DFT results

r²SCAN gives Co2 Li1 (space group #227) an average volume per atom of 12.5 Å3/atom.
r²SCAN predicts that ScTi2W2MoC6 (space group R3m) has an average volume per atom of 10.4 Å3/atom.
r²SCAN predicts that Ir2B (space group P63/mmc) has an average volume per atom of 11.8 Å3/atom.
r²SCAN predicts that Li2 Ni1 Pt3 (space group #189) has an average volume per atom of 13.6 Å3/atom.
r²SCAN predicts that Al1 Mo1 O4 (space group #12) has an average volume per atom of 9.8 Å3/atom.
r2SCAN+U predicts that Co4 Cu13 Mg6 O26 Sb3 (space group #146) has an average volume per atom of 11.3 Å3/atom.
GGA-PBEsol gives Au18 Ba7 La6 Mg16 Te13 (space group #123) an average volume per atom of 25.9 Å3/atom.
r²SCAN predicts that Ba1 La1 O13 Si3 Y3 (space group #147) has an average volume per atom of 13.2 Å3/atom.